Crystal & Space group & Case & Method & Remark & Result \\
\hline
NiSi & Pnma & I trapped at a vacancy of Ni, I next to 5 Ni and 4 Si, one Si atom moved from its own site to a site of Ni, including the vacancy's formation, I taken from I2 gas, removed Ni referred to the pure element & DFT-r2SCAN & not checked against measurements & solution energy (without zero-point energy) 6.77 eV; solution energy (with zero-point energy) 6.79 eV \\
gaseous CrCpF & - & name: (cyclopentadienyl)fluorochromium & ωB97M-V without VV10//ωB97X-D3(BJ) & - & dipole moment 3.02 D \\
amorphous phase of In-Ga-Zn-O with 1:1:2 cation stoichiometry & - & O atom (neighbours Ga at 1.86 Å (which has 4 O), In at 2.09 Å (5 O), In at 2.19 Å (6 O); 2.49 Å from the defect) at interstitial H (charge -1; as H on metal; nearest metals Zn at 1.6 Å, In at 1.9 Å, Ga at 2.5 Å, Ga at 3.0 Å and Ga at 3.4 Å) & HSE06 ΔSCF on r²SCAN geometries & not checked against measurements; a learned potential made the glass; usually not the lowest form at this charge; includes a lasting rearrangement of the glass; without the cell's charged background, about 0.2 eV higher per unit of positive charge & core-level O 1s binding-energy shift (relative to its element's mean in the defect-free film) -0.43 eV \\
reaction AlH3(N(CH3)3)* → AlH3* + N(CH3)3* on Al/Co-terminated CoAl(110) precovered with 17.6 Co per nm² & - & 0.91 nm² surface supercell & RPBE//rev-vdW-DF2 & the barrier may be far too high, as the path may not begin at the reactant's lowest pose; may include the slab's own magnetism; the path may rise further; only an estimate, as no saddle converged; further bonds break past the saddle & energy of the transition state relative to the gas-phase reactant 1.73 eV \\
Si(100)-(2×1) with a monolayer of hydrogen (one H on every dimerized Si) & - & reaction Si-H* + AlEt3 → Si-Et* + AlHEt2 (ligand's swap with surface hydrogen), 1.18 nm² surface cell & RPBE//r²SCAN+rVV10 & not checked against measurements & adsorption energy before reaction (negative if bound) 0.37 eV; reaction energy (from the separated reactants to the separated products) 0.07 eV; reaction energy (from the separated reactants to the separated products, at the best site found) 0.13 eV; reaction energy (from the separated reactants to the adsorbed products, before desorption) 0.75 eV; desorption energy of the gaseous product -0.68 eV \\
amorphous oxide of In and Zn in the atomic ratio 5:1 & - & In atom (bonded to 6 O; 3.89 Å from the defect) at an O vacancy holding two H (charge 0; as two H on metals; the missing O was bonded to 2 In and 1 Zn; nearest metals Zn at 2.0 Å, In at 2.2 Å, In at 2.5 Å, Zn at 2.7 Å and In at 3.5 Å) & LAK on r²SCAN geometries & such values missed their lab check, which had only other elements; a learned potential made the glass; includes a lasting rearrangement of the glass & quadrupole coupling C_Q of ¹¹⁵In -192 MHz \\
Hf-N bond-breaking reaction in wet etching of an oxidized hafnium nitride surface (modeled as the cluster HfF₃-NH₂) by aqueous HF₂⁻ & - & explicit solvation by 3 further H2O, 1 mol dm⁻³ etchant, mechanism in which the metal first coordinates the new ligand & ωB97M-V/SMD//B3LYP-D4 & this method missed its lab check; the metal has fewer neighbors than in many solids, so may react far more easily than its film; the metal may hold too few waters; ωB97M-V's barriers on metals are below measured ones & Gibbs energy barrier at 25 °C (largest rise from the reactants or any minimum reached first) 45.1 kJ/mol; log10 of the Eyring rate per bond in s⁻¹ (25 °C, 1 mol/L of etchant) 4.9 \\
C & Fd-3m, No. 227 & Mg–vacancy pair (Mg(C)–Va(C)), charge +1, spin 3/2, about C2h symmetry, nucleus: C with 4 C at 1.53 to 1.54 Å, 2.41 Å from the atom with the most spin, mean of 4 alike & PBEsol on HSE06 geometries & a state with opposed spins is lower; the ground state is unsure; not a gapped ground state in this method & isotropic ¹³C hyperfine coupling a 7.47 MHz; axial ¹³C hyperfine coupling b (A∥ = a + 2b) 1.72 MHz; net spin on the atom (in its Voronoi cell) 0.036 electrons \\
near-interfacial oxygen vacancy in the SiO₂/Si(110) system & - & 0.1 Å into the Si from interface 1, total charge 0, reaction: Si-Si + H2 → Si-H + H-Si & HISS & one path at one site in one model; not checked against measurements & energy of the initial state relative to the neutral site alone and H2 in the gas 0.09 eV; energy of the transition state relative to the neutral site alone and H2 in the gas 2.40 eV; energy of the final state relative to the neutral site alone and H2 in the gas -0.27 eV \\
Si-N cleavage reaction in the SiN_x wet etch by aqueous HF (model cluster SiF₃-N(SiH₃)₂) & - & 1 extra explicit H2O, etchant concentration 1 mol/L, stepwise via adduct & PBE0-D3(BJ)/SMD//B3LYP-D4 & this method missed its lab check & Gibbs energy of the third intermediate relative to the separated reactants (adduct, 25 °C) -3.4 kJ/mol; Gibbs energy of the product complex relative to the separated reactants (25 °C) -26.1 kJ/mol \\
reaction CH4* → CH3* + H* on Ru/Si-terminated CsCl-type RuSi(110) precovered with 8.2 CH3 per nm² & - & 0.97 nm² surface supercell & RPBE//rev-vdW-DF2 & not checked against measurements; the surface itself rearranges; the layer rearranges into a higher form than its reference, and a lower one may exist & reaction energy (each species adsorbed separately) 2.22 eV \\
4H-SiC & - & C-site B adjacent to Si-site Mg (B(C)–Mg(Si)), 4H polytype, charge -1, on the C site with 4 Si at 1.89 Å and the Si site with 4 C at 1.89 to 1.90 Å, atom: Si with 3 C at 1.87 to 1.91 Å and 1 B at 1.92 Å, 1.9 Å from the defect & r²SCAN ΔSCF & such values missed their lab check; the frozen core may make Si's shifts 10 to 20% too large & core-level Si 2p binding-energy shift (relative to the same site in the perfect crystal) -0.82 eV; core-level Si 2p binding-energy shift (relative to the mean over Si's sites in the perfect crystal) -0.83 eV; initial-state part of the Si 2p shift (relative to the same site in the perfect crystal) -0.72 eV; final-state (screening) part of the Si 2p shift (relative to the same site in the perfect crystal) -0.10 eV \\
amorphous InGaZnO4 (cooled at 270 K/ps) & - & 20 O atoms (those within 4 Å of the defect) at an O vacancy with one H 4.6 Å away (charge +1; as H on metal; the missing O was bonded to 1 In and 3 Zn; the metals nearest to the vacant site are Zn at 1.9 Å, Zn at 2.3 Å, In at 2.6 Å, Zn at 2.9 Å and Ga at 3.2 Å) & DFT-r2SCAN & not checked against measurements; a learned potential made the glass; includes a lasting rearrangement of the glass; without the cell's charged background, about 0.2 eV higher per unit of positive charge & mean initial-state O 1s binding-energy shift (relative to the same atoms without the defect) -0.24 eV \\
CoSi₂ & Fm-3m, No. 225 & Ir interstitial migration & DFT-r2SCAN & - & Bader charge of Ir (in the lowest state) -2.65 e; magnetic moment of Ir (in the lowest state) 0 μB; relaxation volume (in the lowest state) 10.8 Å³; shortest Ir-Si distance (in the lowest state) 2.42 Å \\
amorphous Ga-Zn oxide (Ga:Zn = 2:1) & - & O atom (bonded to 1 Ga and 2 Zn; 2.10 Å from the defect) at an O vacancy with one H 3.6 Å away (charge -1; as H on metal; the missing O was bonded to 2 Ga and 1 Zn; the metals nearest to the vacant site are Ga at 1.5 Å, Ga at 1.6 Å, Zn at 2.1 Å, Ga at 3.2 Å and Ga at 3.2 Å) & LAK on r²SCAN geometries & such values missed their lab check; a learned potential made the glass; metals trap two of the electrons; includes a lasting rearrangement of the glass & quadrupole coupling C_Q of ¹⁷O 4.06 MHz \\
InP & F-43m & Te on P's site at the P core of the 30° Shockley partial, Burgers vector 1/6⟨112⟩, line along ⟨110⟩, glide plane (111), core structure: glide set, with its core atoms paired along the line, one defect per 16.7 Å of line & HSE06 on r²SCAN geometries & the same calculation in r2SCAN missed its lab check in Si; includes the potential of a charged line, which depends on the cell & binding energy to the dislocation (positive if they attract, charge +1) 0.10 eV \\
glassy Ga₂O₃ & - & Ga atom (bonded to 4 O; 3.60 Å from the defect) at interstitial H (charge -1; as H on metal; nearest metals Ga at 1.6 Å, Ga at 2.5 Å, Ga at 3.0 Å, Ga at 3.2 Å and Ga at 3.3 Å) & DFT-r2SCAN & not checked against measurements; a learned potential made the glass; usually not the lowest form at this charge; includes a lasting rearrangement of the glass; without the cell's charged background, about 0.2 eV higher per unit of positive charge; with the core hole its sign may differ & initial-state Ga 1s binding-energy shift (relative to its element's mean in the defect-free film) 0.15 eV; initial-state Ga 1s binding-energy shift (relative to the same atom without the defect) 0.02 eV \\
aqueous cleavage of the Si-O bond of Si-OH at a corner of the cage Si4O6, whose other corners bear H (a cluster model of SiO2) by HF2⁻ & - & microsolvated by 3 extra waters, 1 mol/L etchant, associative route & ωB97M-V/SMD//B3LYP-D4 & this method missed its lab check & Gibbs energy barrier at 25 °C (largest rise from the reactants or any minimum reached first) 29.2 kJ/mol; log10 of the Eyring rate per bond in s⁻¹ (25 °C, 1 mol/L of etchant) 7.7 \\
dissociation of adsorbed RuF₃ into adsorbed RuF₂ and F on the Al/Ru-terminated RuAl(110) surface & - & - & harmonic transition-state theory on optB88-vdW//rev-vdW-DF2 & the same calculation in rev-vdW-DF2 missed its lab check on barriers; further bonds break past the saddle & log10 of the forward rate constant in s⁻¹ (200 °C) 7.9; log10 of the forward rate constant in s⁻¹ (300 °C) 9.0; log10 of the forward rate constant in s⁻¹ (400 °C) 9.7; log10 of the backward rate constant in s⁻¹ (300 °C, per site at unit coverages) 6.2 \\
H abstraction from HCHO* to give HCO* and H* on Mo(110) bearing 1.7 PhEt per nm² & - & 1.75 nm² cell, PhEt: ethylbenzene & harmonic transition-state theory on RPBE//rev-vdW-DF2 & the search may have missed a lower arrangement of the layer; any barrier to entering the layer is left out & log10 of the reaction probability per collision from the gas (300 °C, if the layer doesn't block it) 0.0 \\
cubic GaAs & - & Ga-site Be adjacent to a vacant As site (Be(Ga)–Va(As)), charge +2, atom: Be with 3 As at 2.21 Å, part of the defect & HSE06 ΔSCF on r²SCAN geometries & such values missed their lab check, which had only other elements; one k-point can split like atoms by about 0.3 eV & core-level Be 1s binding-energy shift (relative to Be on Ga's site at charge -1) 1.18 eV \\
the gas-phase protolysis ScCp2Cl + CH3OH → Sc(CH3O)CpCl + CpH & - & - & ωB97X-D3(BJ) & - & activation entropy at 298 K and 1 bar (from separated reactants, singlet path) -175.1 J/(mol K); zero-point contribution to the activation enthalpy (from separated reactants, singlet path) -9.5 kJ/mol \\
bixbyite-structure In₂O₃(111) fluorinated to 3.4 F per nm² & - & top In atom (originally bonded to 3 O and 3 F) carrying 2 NH2 (the surface has 2 F fewer), surface unit cell of 1.78 nm² & r²SCAN+rVV10 & - & Bader charge of the In atom 1.92 e; total Bader charge of the ligands -1.05 e; outward displacement of the In atom 0.18 Å; length of the In atom's shortest bond to the surface 2.15 Å; number of the In atom's remaining bonds to the surface 4 \\
hydroxylated m-HfO₂(-111) surface (OH coverage: 2.3 nm⁻² terminal, 2.3 nm⁻² bridging) & - & band of the C-C stretch of CH3 bonded to C (mixed with the rock of CH3 bonded to C; the higher in wavenumber of 2 such; one mode per cell) at the reacting site after the step O-H* + Ru(EtCp)(dmpd) → O-Ru(EtCp)* + Hdmpd (dmpd = 2,4-dimethylpentadienyl), 1.3 nm² supercell & rev-vdW-DF2 & the product may have lower forms & mean length of the stretching bonds 1.527 Å \\
gaseous Nb(iPr)Cl4 & - & name: tetrachloro(isopropyl)niobium & binary-encounter-Bethe (BEB) theory on Hartree-Fock orbitals with an ωB97M-V threshold & not checked against measurements & total electron-impact ionization cross section at 10 eV 0.0188 Å²; total electron-impact ionization cross section at 12 eV 0.294 Å²; total electron-impact ionization cross section at 15 eV 2.19 Å²; total electron-impact ionization cross section at 20 eV 7.80 Å²; total electron-impact ionization cross section at 30 eV 15.6 Å²; total electron-impact ionization cross section at 50 eV 22.0 Å² \\
clean AlN(10-10) surface & - & ordered monolayer of the thiol C6H6S (R-SH → RS* + H*, R = phenyl, H* on a surface anion), grafting density 3.24 molecules/nm², 1 per simulation cell & rev-vdW-DF2 & this kind of calculation missed its lab check; such changes were mostly too negative & change in work function on coating (the step in the vacuum level, with no band bending) -0.46 eV \\
Al(CH3CH(CH2)CH3)(acac) adsorbed on Al/Cu-terminated η2-CuAl(001) (axes b < c < a) & - & acac: acetylacetonate & rev-vdW-DF2 & this method missed its lab check & formation energy (against Al(s), CH4(g), H2O(g) and H2(g)) 3.77 eV \\
atomic I adsorbed on Al-terminated θ-CuAl2(001) precovered with 15.7 Al per nm² & - & 1.46 nm² cell & r²SCAN+rVV10//rev-vdW-DF2 & the same calculation in rev-vdW-DF2 missed its lab check on clean surfaces & adsorption energy (negative if bound) -2.85 eV; change in adsorption energy from the clean surface (positive if weaker) 0.13 eV \\
amorphous Ga-Zn oxide (Ga:Zn = 1:1) & - & Zn atom (bonded to 4 O at 1.92 to 2.13 Å), defect-free, quenched sample 5 & r²SCAN with semicore states & such values missed their lab check; a learned potential made the glass; the sign means little, as η is near 1 & quadrupole coupling C_Q of ⁶⁷Zn -13.9 MHz \\
amorphous Na2Si2O5 & - & one triplet O2 molecule, at one cell's lowest site, centred 2.8 Å from the nearest atom of the undisturbed glass, closest contact O to Na 2.62 Å & rev-vdW-DF2 on r²SCAN+rVV10 geometries & not checked against measurements; a learned potential made the glass; the search can miss sites where the gas takes an electron or reacts & solution energy (from the free gas, negative if bound) -0.13 eV \\
amorphous phase of In-Ga-Zn-O with 3:1:1 cation stoichiometry & - & In atom (bonded to 5 O and 1 H; to 6 O without the defect; 1.99 Å from the defect) at an O vacancy holding two H (charge +2; as one H on metal and a hydroxyl; the missing O was bonded to 3 In and 1 Zn; nearest metals In at 2.1 Å, In at 2.2 Å, Zn at 2.7 Å, In at 2.7 Å and Zn at 2.9 Å) & DFT-r2SCAN & not checked against measurements; a learned potential made the glass; without the cell's charged background, about 0.2 eV higher per unit of positive charge; with the core hole its sign may differ & initial-state In 1s binding-energy shift (relative to its element's mean in the defect-free film) 0.25 eV; initial-state In 1s binding-energy shift (relative to the same atom without the defect) 0.20 eV \\
one Br atom on free-standing pristine monolayer 1H-WS2 & - & at the transition state for passing through & r²SCAN+rVV10 & bonds of the sheet break open; new bonds form within the sheet & harmonic wavenumber of the guest with the sheet held still (highest mode) 345 cm-1; harmonic wavenumber of the guest with the sheet held still (2nd highest mode) 202 cm-1; harmonic wavenumber of the guest with the sheet held still (3rd highest mode) 140 cm-1 \\